Calculated properties

| compound | space group | case | method | remark | result |
|---|---|---|---|---|---|
| In-Ga-O in the amorphous phase (In:Ga at. ratio 3:1) | - | O atom (bonded to 3 In and 1 Ga at 1.85 to 2.62 Å), defect-free, quenched sample 3 | HSE06 on r²SCAN geometries | such values missed their lab check; a learned potential made the glass | quadrupole coupling C_Q of ¹⁷O 5.09 MHz |
| clean Rh(111) | - | surface Rh atom (bonded to H and 9 Rh; level with the adsorbate-free surface's top heavy atom; one of 3 alike) beside reacted HCl (split into Cl (on Rh) and H (on Rh)), coverage 1.01 per nm² | r²SCAN+rVV10 | other products may be lower | bond length Rh-H 1.84 Å; shortest bond length Rh-Rh 2.63 Å; longest bond length Rh-Rh 2.73 Å |
| SiH2N(C(CH3)(NCH(CH3)2))(CH(CH3)2)(ad) on the (111) face of NiSi ending in a mixed Ni–Si layer | - | - | rev-vdW-DF2 | this method missed its lab check | formation energy (against CH4(g), NH3(g), SiH4(g) and H2(g)) 4.29 eV |
| HfO2 | Pca21 | H_i, charge -1, C1 symmetry, local vibrational mode: the 3rd highest of 3 | PBEsol at r²SCAN's lattice | - | harmonic wavenumber (96-site cell, one k-point) 1063 cm-1 |
| pristine (0001) face of the α polymorph of Al2O3 | - | ordered monolayer of the sulfonic acid C12H26O3S (R-SO3H → RSO3* + H*, R = dodecyl, H* on a surface anion), 5.11 molecules per nm², 1 per cell | rev-vdW-DF2 | not checked against measurements | reaction energy per molecule (from the uncoated surface and the gas, negative if favourable) -3.26 eV; reaction energy per area (from the uncoated surface and the gas, negative if favourable) -16.7 eV/nm² |
| Mo | Im-3m | free-standing 0.94 nm diameter [111] nanowire, 12 atoms per repeat | RPBE on rescaled r²SCAN geometries | this method missed its lab check on elements' work functions | work function 4.05 eV |
| amorphous phase of InGaZnO4 (3 K/ps quench) | - | O atom (neighbours Ga at 1.87 Å (which has 4 O), Zn at 2.09 Å (4 O), In at 2.15 Å (5 O), In at 2.27 Å (6 O); 2.25 Å from the defect) at an O vacancy (charge +2; the missing O was bonded to 2 In, 1 Ga and 1 Zn; nearest metals In at 2.0 Å, Zn at 2.1 Å, Ga at 2.3 Å, In at 2.8 Å and In at 2.8 Å) | HSE06 on r²SCAN geometries | such values missed their lab check; a learned potential made the glass; includes a lasting rearrangement of the glass | quadrupole coupling C_Q of ¹⁷O 3.27 MHz; field-gradient asymmetry η 0.65 |
| amorphous In-Ga-Zn oxide (In:Ga:Zn = 4:1:1) | - | O atom (bonded to 3 In and 1 Ga; 3.51 Å from the defect) at an O vacancy (charge +2; the missing O was bonded to 3 In and 1 Zn; nearest metals In at 2.3 Å, In at 2.4 Å, In at 2.4 Å, Zn at 2.7 Å and Ga at 3.6 Å) | r2SCAN meta-GGA | not checked against measurements; a learned potential made the glass; includes a lasting rearrangement of the glass; without the cell's charged background, about 0.2 eV higher per unit of positive charge; with the core hole its sign may differ | initial-state O 1s binding-energy shift (relative to its element's mean in the defect-free film) 0.21 eV; initial-state O 1s binding-energy shift (relative to the same atom without the defect) 0.18 eV |
| Ru | P63/mmc | C adatom on the (0001) surface, unreconstructed, with the A step (close-packed, with a square microfacet), on the vicinal (01-19) surface with terraces 10.5 Å wide on average, between A and B steps in turn, one C per 8.1 Å of step, with C at the step, in an hcp hollow, bonded to 2 Ru of the step's foot and 1 Ru of the terrace | DFT (PBEsol) | not checked against measurements; on a coarse k-mesh; may be a saddle | energy above its best site at the step 0.19 eV |
| amorphous SiO2 slab terminated by 4.1 F per nm² | - | reaction SiMe3(NMe2) → SiMe3* + NMe2* (opening one of the surface's Si-O bonds; SiMe3(NMe2) = (dimethylamino)trimethylsilane), 1.45 nm² cell | ωB97M-V//r²SCAN+rVV10 | r2SCAN+rVV10 missed its lab check on barriers; an unconfirmed saddle; one patch of a glass that a learned potential made; the slab has a lower form | activation barrier (from the adsorbed state) 1.01 eV; transition-state energy (relative to the separated reactants) 0.28 eV |
| the aqueous cleavage of the Si-H bond of Si(GeH3)F2-H (a cluster model of SiGe) by OH⁻ | - | 3 further explicit waters, etchant at 1 mol/L, associative path | LC-ωPBE-D3(BJ)/SMD//B3LYP-D4 | this method missed its lab check | Gibbs energy of the reactant complex relative to the separated reactants (25 °C) 35.7 kJ/mol; Gibbs energy of the first intermediate relative to the separated reactants (adduct, 25 °C) -54.8 kJ/mol; Gibbs energy of the second transition state relative to the separated reactants (Si-H breaks, 25 °C) 24.8 kJ/mol; Gibbs energy of the second intermediate relative to the separated reactants (with the bond broken and a new group on the center, 25 °C) 19.5 kJ/mol; Gibbs energy of the product complex relative to the separated reactants (25 °C) -136.5 kJ/mol |
| atomic Cl adsorbed on fluorinated rutile TiO2(110), with 5.2 terminal F and 5.2 bridging F per nm² | - | coverage 0.87 per nm² | r²SCAN+rVV10 | not checked against measurements; a self-trapped state could be lower; the gap nearly closes, so it's sensitive to the cell and method; depends on the slab's thickness; the surface is metastable, as it has a lower form; a bond of the surface opens | adsorption energy (negative if bound) -0.42 eV; adsorption energy (against half a free Cl2 molecule) 0.89 eV |
| the aqueous cleavage of the Si-O bond of Si(OH)3-OH by H2PO4⁻ | - | 3 further explicit waters, etchant at 1 mol/L, associative path | ωB97M-V/C-PCM//B3LYP-D4 | this method missed its lab check; the change with temperature is unreliable | log10 of the Eyring rate per bond in s⁻¹ (80 °C, 1 mol/L of etchant) 3.0; log10 of the Eyring rate per bond in s⁻¹ (160 °C, 1 mol/L of etchant) 3.2 |
| zincite (ZnO) | - | V_O–H_i, net spin 0 μB at charge +3 and 1 μB at charge +2, in a metastable form at charge +2 | HSE06 hybrid DFT | one charge is never the lowest (negative U); the pair isn't bound at some charges | mass-weighted displacement ΔQ between the charge states (+3/+2) 5.96 amu^½ Å; largest displacement of an atom between the charge states (+3/+2) 0.42 Å |
| one added water molecule (whole or as two hydroxyls) in amorphous In-Ga oxide (In:Ga = 1:2) | - | mean over sites beside voids, Fermi level at the conduction band minimum, against water vapour | DD-PBE0 | a learned potential made the glass; not checked against measurements, and a related check on crystals missed; without dispersion | formation energy (charge 0, as two hydroxyls) -0.81 eV; formation energy (charge 0, as a whole molecule) 0.00 eV |
| C + O system (two neutral atoms in free space) | - | lowest electronic state found, head-on collision, by centre-of-mass energy | scalar-relativistic CCSD(T) | not checked against measurements | distance of closest approach (at 1000 eV) 0.2164 Å; distance of closest approach (at 3000 eV) 0.1175 Å |
| gaseous Ge(acnac)2 | - | acnac: 4-methylamino-3-penten-2-onato | PBE0-D3(BJ) | - | dipole moment 1.69 D; HOMO energy -5.74 eV; theoretical HOMO-LUMO gap 5.01 eV; zero-point energy 803.6 kJ/mol; standard entropy at 298 K 612 J/(mol K); harmonic wavenumber of the strongest infrared band 1588 cm-1 |
| gaseous CH3NCCHC(CH3)NCH3 | - | - | ωB97M-V//ωB97X-D3(BJ) | not checked against measurements | adiabatic electron affinity 0.06 eV |
| clean TiN(100) slab | - | C atom (in C8H10O2Ru; bonded to O and Ru; C-O 1.20 Å, C-Ru 1.84 Å) of the adsorbed product of the step Ru(dmbd)(CO)3 → Ru(dmbd)(CO)2* + CO* (dmbd = 2,3-dimethylbutadiene), coverage 0.86 per nm² | PBEsol ΔSCF on r²SCAN+rVV10 geometries | its lab check passed, but had no case like this; the product may have lower forms | core-level C 1s binding energy (from the Fermi level, calibrated to one measured line) 285.77 eV |
| Ar + Ba system (two neutral atoms in free space) | - | lowest electronic state found, head-on collision, by centre-of-mass energy | scalar-relativistic ωB97M-V | not checked against measurements | distance of closest approach (at 1 eV) 2.582 Å; distance of closest approach (at 3 eV) 2.251 Å; distance of closest approach (at 10 eV) 1.886 Å; distance of closest approach (at 30 eV) 1.544 Å; distance of closest approach (at 100 eV) 1.181 Å; distance of closest approach (at 300 eV) 0.873 Å |
| Ga-Zn-O in the amorphous phase (Ga:Zn at. ratio 1:2) | - | nearest metal to an H on metal at an O vacancy holding one H (charge +1) | LAK on r²SCAN geometries | such values missed their lab check; a learned potential made the glass; some sites include a lasting rearrangement of the glass | size of the quadrupole coupling C_Q of ⁷¹Ga (mean over 4 sites where that is Ga) 22.0 MHz; size of the quadrupole coupling C_Q of ⁷¹Ga (lowest of 4 sites where that is Ga) 8.5 MHz; size of the quadrupole coupling C_Q of ⁷¹Ga (highest of 4 sites where that is Ga) 35.1 MHz; scatter (1σ) of the size of the quadrupole coupling C_Q of ⁷¹Ga (over 4 sites where that is Ga) 12.0 MHz |
| initially bare monoclinic ZrO2(-111), after adsorbing 1.5 HBr per nm² | - | reaction HBr(g) → HBr(surface, split or whole), 1.33 nm² cell | RPBE//r²SCAN+rVV10 | not checked against measurements | mean reaction energy (from zero up to this coverage) -1.22 eV; mean reaction energy (from 0.8 per nm² up to this coverage) -1.21 eV |
| gas-phase dissociative electron attachment e⁻ + Ru(C4H6) → Ru⁻ + 1,3-C4H6 | - | ligand: butadiene | r²SCAN-D4//ωB97X-D3(BJ) | not checked against measurements; an atom's spin-orbit lowering may be too small | thermochemical threshold energy at 0 K 1.60 eV |
| SiBr2Cl2 surface species on an WSi2(112) slab (tetragonal, Si-terminated) | - | - | detailed balance with unit sticking on r²SCAN+rVV10//rev-vdW-DF2 | the same calculation in rev-vdW-DF2 missed its lab check on binding energies | log10 of the desorption rate constant in s⁻¹ (200 °C) 12.3; log10 of the desorption rate constant in s⁻¹ (300 °C) 13.0; log10 of the desorption rate constant in s⁻¹ (400 °C) 13.5 |